| formula | space group | case | method | E_surf [J/m2] |
|---|---|---|---|---|
| Fe₇Ge | C2/m | (1 0 0) facet | r2SCAN+rVV10 | 2.70 |
| Ni3SnN | Pm-3m | (110) surface, no spin | r2SCAN | 0.86 |